Se2Si2TiZr in No. 99, neutral Zr vacancy defect, supercell size: 48 atoms, reference: pure elements / r²SCAN / energy of formation 4.86 eV
Pd2Ag7 in P-31m / LDA (remark: doubtful) / N(E) within ~0.2 eV of E_F 0.346 states/eV per atom
La3RhO7 in Cmcm / HSE06 / highest spin moment of any atom 1.060 Bohr magnetons
Mg5Sc3 in No. 65, substitutional Lu on the Sc site (14-fold site), 1-in-12 replacement / vdW-DF2 / N(E) within ~0.4 eV of E_F 0.914 states/eV per atom
Co2Ta in No. 227 / PBEsol+DMFT / max. long-lived d moment (PM state) 0.229 Bohr magnetons / instantaneous d-shell moment (maximum over sites) 1.477 Bohr magnetons
Mn3Ni(0001) slab in No. 194, 7.8 Å thin film / mBEEF / computed energy band gap 0.00 eV
B2Nb3Ru5 in No. 127, neutral B vacancy defect, supercell size: 40 atoms, reference: pure elements / MACE-MPA-0 (machine-learned potential) / energy of formation 1.79 eV
CsF6RbTe in No. 143 / BLYP / computed largest gap near E_F 4.899 eV / computed HOMO-LUMO energy gap ΔE_HL 4.899 eV
Co2NiRu in No. 187 / PBEsol+DMFT / computed energy band gap 0.00 eV
MAX-phase AlNTi2, substitutional Rh on the Al site, dopant: Rh, 12.5% / HSE06 / N(E) within ~0.4 eV of E_F 0.313 states/eV per atom
FePtSb2Zr2 in No. 122, substitutional Mn on the Fe site, 1-in-4 replacement / optPBE-vdW / substitution energy E_sub 0.79 eV
I6Li2Te in No. 148, isolated sheet, number of layers: 2 / PET-MAD-S 1.6+D3(BJ) (machine-learned potential) / energy of cleavage 0.19 J/m2
perovskite YGaO3 in Pnma, (100) surface, 11.1 Å film / r²SCAN / surface energy 1.43 J/m2
HfSe4Te in No. 12, neutral Te vacancy defect, 36 atoms/cell / HSE06+D3(BJ) (remark: doubtful: the cell, or its vacuum, may be too small for this result) / computed largest gap near E_F 1.054 eV / computed HOMO-LUMO energy gap ΔE_HL 1.054 eV
Pb3Se3SnTe(110) slab in No. 99, 15.7 Å thin film / r²SCAN / computed minimum direct energy gap 0.396 eV
NTh, slab cut parallel to the (001) plane, thickness t ≈ 13 Å / r²SCAN / workfunction 1.81 eV
Ba4Ir2O9 in No. 164, substitutional Br on the O site (5-fold site), 1-in-18 replacement / SOGGA / N(E) within ~0.4 eV of E_F 0.542 states/eV per atom / electron spin polarization in an energy window around E_F -16.37 % / total spin magnetic moment of the cell 4.032 Bohr magnetons / highest spin moment of any atom 1.005 Bohr magnetons
Heusler Fe2GaTi, neutral Fe vacancy defect, 32 atoms/cell / BEEF-vdW / N(E) within ~0.4 eV of E_F 0.964 states/eV per atom / electron spin polarization in an energy window around E_F -51.89 % / highest spin moment of any atom 1.104 Bohr magnetons
NiPtSr6 in No. 163, substitutional Ir on the Pt site, 1-in-4 replacement / PBEsol / substitution energy E_sub 1.53 eV
CuLuO2 in No. 166 / RS-DDH / computed largest gap near E_F 4.332 eV / computed HOMO-LUMO energy gap ΔE_HL 4.332 eV
AsSb2Se2 in No. 12 / HSE12s+SOC / computed minimum direct energy gap 0.481 eV
LaNiRuGe2 in I-4m2, neutral Ge-on-Ru antisite, 25-atom cell, from the pure elements / PBEsol / energy of formation 0.70 eV
Cd5S2Se3TeZn in No. 6 / LDA (remark: doubtful: it includes the strain energy of another functional's geometry) / formation energy referenced to the Pm phases of ZnCd5Se3Te3 and ZnCd5Se3S3 10.44 meV/atom
MgZrGa2 in P4/mmm / r²SCAN / lattice constant a 4.224 angstrom / cell parameter along the c axis 3.996 angstrom
HfSe8Ta2Zr, neutral Se vacancy defect (next to 2 Hf and 1 Ta) in a sheet, 36 atoms/cell / PBEsol / N(E) within ~0.4 eV of E_F 0.348 states/eV per atom
Ta3Sn in Pm-3n / vdW-DF3-opt2 / N(E) within ~0.4 eV of E_F 1.021 states/eV per atom
NaN3 in R-3m, (10-10) surface, 6.3 Å film / HSE12s / IP 6.06 eV
As3Ca2Li8P in No. 6 / PBEsol / m_h* (harmonic average over directions) 0.336 m0 / formation energy referenced to the R-3m phases of CaLi4P2 and CaLi4As2 1.756 meV/atom
IrNbO9W in No. 143 / MS-B86bl / N(E) within ~0.4 eV of E_F 0.331 states/eV per atom
AgW5 in No. 65 / EAM (force field) / cell volume per atom 16.4 Å3/atom
Zr3CoBi in P21/m / r²SCAN+rVV10 / formation energy -0.36 eV atom⁻¹
CoLa4Ni3O10 in No. 2 / HSE06 / Co–neighbour distance averaged over the 4 closest atoms 1.873 angstrom